Calculated properties

formula, theory, result
AlSb0.9375As0.0625/In0.3125Al0.6875As0.4375Sb0.5625 heterojunction on a (001) GaSb substrate, HSE06 with spin–orbit coupling, conduction band offset Ec(In0.3125Al0.6875As0.4375Sb0.5625) − Ec(AlAs0.0625Sb0.9375) -0.273 eV; valence band offset Ev(AlAs0.0625Sb0.9375) − Ev(In0.3125Al0.6875As0.4375Sb0.5625) 0.048 eV; computed bandgap of AlSb0.9375As0.0625 1.502 eV; computed bandgap of In0.3125Al0.6875As0.4375Sb0.5625 1.277 eV
AlSb/In0.25Ga0.75As0.5Sb0.5 on GaSb(110), HSE06 with spin–orbit coupling, conduction band offset Ec(In0.25Ga0.75As0.5Sb0.5) − Ec(AlSb) -1.082 eV; valence band offset Ev(AlSb) − Ev(In0.25Ga0.75As0.5Sb0.5) -0.202 eV; computed bandgap of AlSb 1.433 eV; computed bandgap of In0.25Ga0.75As0.5Sb0.5 0.149 eV
GaP/GaP0.1875As0.8125 heterojunction on a (001) GaP substrate, HSE06 with spin–orbit coupling, conduction band offset Ec(GaAs0.8125P0.1875) − Ec(GaP) -0.008 eV; valence band offset Ev(GaP) − Ev(GaAs0.8125P0.1875) -0.613 eV; computed bandgap of GaP 2.218 eV; computed bandgap of GaP0.1875As0.8125 1.597 eV
Al0.625Ga0.375As0.125Sb0.875/Ga0.5Al0.5Sb heterojunction on a (110) AlAs0.1875Sb0.8125 substrate, HSE06 with spin–orbit coupling, conduction band offset Ec(Al0.5Ga0.5Sb) − Ec(Al0.625Ga0.375As0.125Sb0.875) -0.079 eV; valence band offset Ev(Al0.625Ga0.375As0.125Sb0.875) − Ev(Al0.5Ga0.5Sb) -0.159 eV; computed bandgap of Al0.625Ga0.375As0.125Sb0.875 1.334 eV; computed bandgap of Ga0.5Al0.5Sb 1.095 eV
In0.25Ga0.75P/In0.125Al0.875P on GaAs(110), HSE06 with spin–orbit coupling, conduction band offset Ec(In0.125Al0.875P) − Ec(In0.25Ga0.75P) -0.233 eV; valence band offset Ev(In0.25Ga0.75P) − Ev(In0.125Al0.875P) 0.424 eV; computed bandgap of In0.25Ga0.75P 1.899 eV; computed bandgap of In0.125Al0.875P 2.090 eV
AlSb0.25As0.75/Ga0.1875In0.8125P heterojunction on a (001) Al0.4375Ga0.5625As substrate, HSE06 with spin–orbit coupling, conduction band offset Ec(In0.8125Ga0.1875P) − Ec(AlAs0.75Sb0.25) -0.159 eV; valence band offset Ev(AlAs0.75Sb0.25) − Ev(In0.8125Ga0.1875P) 0.307 eV; computed bandgap of AlSb0.25As0.75 1.416 eV; computed bandgap of Ga0.1875In0.8125P 1.564 eV
In0.5625Ga0.4375As0.5P0.5/In0.6875Al0.3125As0.5625P0.4375 on InP(001), HSE06 with spin–orbit coupling, conduction band offset Ec(In0.6875Al0.3125As0.5625P0.4375) − Ec(In0.5625Ga0.4375As0.5P0.5) 0.248 eV; valence band offset Ev(In0.5625Ga0.4375As0.5P0.5) − Ev(In0.6875Al0.3125As0.5625P0.4375) 0.148 eV; computed bandgap of In0.5625Ga0.4375As0.5P0.5 1.000 eV; computed bandgap of In0.6875Al0.3125As0.5625P0.4375 1.395 eV
Zn0.875Mg0.125Se0.9375Te0.0625/Zn0.875Mg0.125S0.6875Te0.3125 heterojunction on a (001) GaAs substrate, HSE06 with spin–orbit coupling, conduction band offset Ec(Zn0.875Mg0.125S0.6875Te0.3125) − Ec(Zn0.875Mg0.125Se0.9375Te0.0625) 0.059 eV; valence band offset Ev(Zn0.875Mg0.125Se0.9375Te0.0625) − Ev(Zn0.875Mg0.125S0.6875Te0.3125) -0.213 eV; computed bandgap of Zn0.875Mg0.125Se0.9375Te0.0625 2.253 eV; computed bandgap of Zn0.875Mg0.125S0.6875Te0.3125 2.099 eV